{"compound": "SiWO5", "space_group": "C2/c", "system": "Bi substituting for Si, 1 in 4", "method": "LDA+U", "remark": "doubtful: the moment doesn't fit the electron count, so bands are partly filled on this k-mesh", "net spin moment of the cell [μB]": 0.851, "largest spin moment on one atom [μB]": 0.136}
{"compound": "tetragonal MnCu2Ga", "space_group": "P4/mmm, #123", "system": "neutral Mn antisite on the Cu site (Mn_Cu), 32-atom supercell, referenced to the pure elements", "method": "PBEsol", "defect formation energy [eV]": 0.48}